compound	symmetry	case	functional	result
ordered Al0.5Ga0.5P	P-4m2, No. 115	periodic 2/2 multilayer	r2SCAN meta-GGA	volume 20.4 Å³/atom
TiVMoRuN2	C2, No. 5	-	r2SCAN meta-GGA	calculated band gap 0.00 eV